{"compound": "CaTiTa₃V₂Co₂Ru₄Sb₇", "space_group": "R3m, no. 160", "method": "HSE", "calculated minimum direct band gap [eV]": 1.06}